Computed values

Q: What does HSE06@PBE give for alpha-sodium disulfide (P-62m) (biaxial ε∥ = -1%, (0001) plane)?
A: The calculated band gap is 1.86 eV.

Task: estimate the GGA-PBEsol result for matlockite-type SrFCl (P4/nmm) (biaxial ε∥ = -2.4%, (001) plane).
Answer: calculated band gap 5.63 eV

Q: What does HSE06@PBE give for Li8HfO6 (R-3) (under 9 GPa)?
A: The calculated band gap is 7.49 eV.

Task: estimate the GGA-PBEsol result for SnSi2O6 (C2) ([001] axis strained uniaxially by +2%).
Answer: calculated band gap 3.31 eV

Q: What does HSE06@PBE give for CHfSiO6 (P1) (biaxial ε∥ = +1%, (100) plane)?
A: The calculated band gap is 6.73 eV.

Task: estimate the GGA-PBEsol result for CdBiS2Cl (Pnma) (-3% biaxial strain in the (100) plane).
Answer: calculated band gap 2.07 eV

Task: estimate the r²SCAN result for Cr2Nb4C3 (P-3m1) (same cell size and shape as Ta2Nb4C3).
Answer: calculated band gap 0.00 eV

Q: What does rev-vdW-DF2 give for TiVCSi (R3m) (under 6 GPa)?
A: The calculated band gap is 0.00 eV.

Q: What does HSEsol give for Ga2ScBN4 (Cm)?
A: The calculated band gap is 3.29 eV.

Q: What does r²SCAN give for AgIn (P-3m1) (under biaxial strain of +3% in the (0001) plane, other dimensions fixed)?
A: The calculated band gap is 0.00 eV.

Q: What does HSE06@PBE give for BaPb2C2O6F2 (R-3m) (under biaxial strain of -2.25% in the (10-10) plane, other dimensions fixed)?
A: The calculated band gap is 5.19 eV.

Q: What does optB88-vdW give for Si2CO6 (C2)?
A: The calculated band gap is 6.12 eV.

Q: What does HSE give for MgHg2Zn3Se6 (P31m)?
A: The calculated band gap is 1.70 eV.

Task: estimate the PBE0 result for PbBi2TiO6 (R3) (+1% biaxial strain in the (0001) plane).
Answer: calculated band gap 3.67 eV

Task: estimate the GGA-PBEsol result for BiAlO3 (R3m) (on the lattice of BiScO3).
Answer: calculated band gap 2.97 eV

Task: estimate the GW (G0W0@PBEsol) result for sodium hexafluoroyttrate (Fm-3m).
Answer: calculated band gap 9.07 eV

Q: What does HSE give for CuPt-ordered In2PAs?
A: The calculated band gap is 0.82 eV.

Task: estimate the GW (G0W0@PBE) result for InGaAl2O6 (R3) (biaxial ε∥ = -3.6%, (0001) plane).
Answer: calculated band gap 5.40 eV

Task: estimate the HSE06@PBE result for zinc-blende ZnS (F-43m).
Answer: calculated band gap 3.14 eV
When ZnS (F-43m) is measured, the band gap is 3.68 eV (zincblende, 300 K).

Task: estimate the LDA result for CoCuAl (Pm) (at 2.5 GPa).
Answer: calculated band gap 0.00 eV

Q: What does SCAN give for Ta4Ge3 (C2/m)?
A: The calculated band gap is 0.00 eV.

Task: estimate the HSE03 result for Pb3Zn2SeTe4 (C2/m) ([100] axis strained uniaxially by +1.6%).
Answer: calculated band gap 0.69 eV

Q: What does LDA give for Pb3CdS4 (R-3m) (biaxial ε∥ = +2%, (0001) plane)?
A: The calculated band gap is 0.30 eV.

Q: What does LDA give for Nb2TiVO8 (Cm) ([001] axis strained uniaxially by +1.5%)?
A: The calculated band gap is 0.00 eV.